Al5 As4 Ga1 Sb2 (P1), +2% biaxial strain in the (100) plane, other dimensions held by CHGNet 0.3.0 (machine-learned potential) → energy difference ΔE with respect to the unstrained lattice 6.449 meV per atom, average of the two in-plane principal stresses (tension taken as positive) 1.964 GPa
Cr1 Fe3 O6 (R3), +2% biaxial strain in the (0001) plane, other dimensions held by PET-OMat-S (machine-learned potential) → energy difference ΔE with respect to the unstrained lattice 11.84 meV per atom, average of the two in-plane principal stresses (tension taken as positive) 8.656 GPa
As2 Ba1 Zn2 (Pnma), +3% uniaxial strain along [100], other dimensions held by DFT (LDA) (remark: doubtful) → energy difference ΔE with respect to the unstrained lattice 4.260 meV per atom
C6 Hf3 Nb2 Ta1 (P-3m1), +2.4% biaxial strain in the (11-20) plane, other dimensions held by PET-MAD-S 1.6 (machine-learned potential) → energy difference ΔE with respect to the unstrained lattice 24.24 meV per atom, average of the two in-plane principal stresses (tension taken as positive) 13.02 GPa
Al2 La1 Lu1 O6 (R32), -2.4% biaxial strain in the (0001) plane by PET-MAD-S 1.6 (machine-learned potential) → energy difference ΔE with respect to the unstrained lattice 18.49 meV per atom, average of the two in-plane principal stresses (tension taken as positive) -12.29 GPa
Ti2PtPdSi2 (Pmn21), +3% biaxial strain in the (100) plane by DFT (r2SCAN) → energy difference ΔE with respect to the unstrained lattice 22.40 meV per atom, average of the two in-plane principal stresses (tension taken as positive) 7.888 GPa
Ge1 Si1 (P3m1), -3% biaxial strain in the (11-20) plane by MACE-MPA-0 (machine-learned potential) → energy difference ΔE with respect to the unstrained lattice 20.61 meV per atom, average of the two in-plane principal stresses (tension taken as positive) -5.184 GPa
Bi5 Sb1 Se1 Te8, atomically thin sheet, +1.5% uniaxial strain along a shortest lattice vector by DFT (PBEsol) → energy difference ΔE with respect to the unstrained lattice 1.205 meV per atom, σ_2D (uniaxial, tensile positive) 0.800 N/m
wurtzite GaAs (P63mc), +1% biaxial strain in the (10-10) plane by GFN1-xTB (tight binding) → energy difference ΔE with respect to the unstrained lattice 1.675 meV per atom, average of the two in-plane principal stresses (tension taken as positive) 1.104 GPa
beta-iron monoboride, +2% biaxial strain in the (001) plane by MACE-MPA-0 (machine-learned potential) → energy difference ΔE with respect to the unstrained lattice 8.553 meV per atom, average of the two in-plane principal stresses (tension taken as positive) 8.363 GPa
Mo1 S6 W2 (P3m1), +3% biaxial strain in the (0001) plane, other dimensions held by r²SCAN+D3(BJ) → energy difference ΔE with respect to the unstrained lattice 29.54 meV per atom, average of the two in-plane principal stresses (tension taken as positive) 8.298 GPa
Sc2AlN3 (P-3m1), +1% uniaxial strain along [1-100] by DFT (PBEsol) → energy difference ΔE with respect to the unstrained lattice 1.148 meV per atom, stress along the uniaxial loading direction (positive for tension) 3.740 GPa